Computed values

We ran r2SCAN on the (110) surface of Ta3Al in Pm-3n and found that its E_surf is 2.5 J m-2.

We ran PBEsol on the (20-21) surface of Co3InSn2 in P6/mmm and found that its E_surf is 1.5 J m-2.

We ran r2SCAN on the (001) surface of HfZr2N4 in Pnma and found that its E_surf is 1.4 J m-2.

When the (100) surface of LaRhGa4 in Cmcm is calculated with r2SCAN, the E_surf is 1.2 J m-2.

We ran r²SCAN+rVV10 on the (010) surface of alpha-CdSO4 in Pmn21 and found that its E_surf is 0.6 J m-2.

We ran r2SCAN on the (100) surface of Ba2Si5N8 in Pmn21 and found that its E_surf is 1.8 J m-2.

When the (0001) surface of Ta5W2 in R-3m is calculated with r2SCAN, the E_surf is 3.1 J m-2.

When the (101) surface of HgAuSeF in P21/m is calculated with r2SCAN, the E_surf is 0.2 J m-2.

When the (2-1-11) surface of FeZrSbO6 in P312 is calculated with r2SCAN, the E_surf is 1.4 J m-2.

When the (110) surface of Sn6SiO8 in F-43m is calculated with r2SCAN, the E_surf is 0.4 J m-2.

We ran r2SCAN on the (10-11) surface of Ho6BiO12 in R-3 and found that its E_surf is 1.1 J m-2.

We ran PBEsol on the (010) surface of LaIrIn2 in Cmcm and found that its E_surf is 1.0 J m-2.

We ran r²SCAN+rVV10 on the (101) surface of Gd5S7 in C2/m and found that its E_surf is 0.8 J m-2.

We ran r2SCAN on the (210) surface of niobium nitride in Fm-3m (remark: perhaps lowered by a distortion) and found that its E_surf is 1.7 J m-2.

We ran r²SCAN+rVV10 on the (11-1) surface of natroxalate (sodium oxalate) and found that its E_surf is 0.4 J m-2.

We ran r2SCAN on the (21-1) surface of PbLa3O6 in C2/c and found that its E_surf is 0.7 J m-2.

We ran r²SCAN+rVV10 on the (121) surface of K2P2S6 in Immm and found that its E_surf is 0.2 J m-2.

When the (10-10) surface of barium gallate in P63 is calculated with r2SCAN, the E_surf is 1.4 J m-2.

We ran r2SCAN on the (001) surface of KLiZnO2 in C2/m and found that its E_surf is 0.4 J m-2.

We ran r²SCAN+rVV10 on the (001) surface of MgCdSn2P4 in I-4 (remark: may be polar) and found that its E_surf is 1.0 J m-2.

We ran r2SCAN on the (001) surface of ordered Ga0.25Al0.75N in Pm and found that its E_surf is 2.2 J m-2.

When the (101) surface of YVFe11 in Imm2 is calculated with r2SCAN, the E_surf is 2.2 J m-2.

When the (001) surface of Ba3Ti2O7 in I4/mmm is calculated with r2SCAN, the E_surf is 0.4 J m-2.

We ran r2SCAN on the (10-12) surface of Mg2PtGa in P63/mmc and found that its E_surf is 1.2 J m-2.

When the (10-12) surface of hexagonal ZrP in P63/mmc is calculated with r2SCAN, the E_surf is 1.7 J m-2.

When the (0001) surface of Ni2MnTe3 in P63/mmc is calculated with r²SCAN+rVV10, the E_surf is 0.3 J m-2.

We ran r2SCAN on the (0001) surface of ilmenite cadmium titanate in R-3 and found that its E_surf is 0.8 J m-2.

We ran r2SCAN on the (20-21) surface of Gd3CdAlS7 in P63 and found that its E_surf is 0.7 J m-2.

When the (107) surface of La3Cu2 in I4/mmm is calculated with r2SCAN, the E_surf is 0.8 J m-2.

When the (110) surface of NaSi2N3 in Cmc21 is calculated with r2SCAN, the E_surf is 1.6 J m-2.

We ran r²SCAN+rVV10 on the (001) surface of K2SnSe3 in P-1 and found that its E_surf is 0.3 J m-2.

We ran r2SCAN on the (110) surface of Sr4SnN4 in C2/c and found that its E_surf is 0.9 J m-2.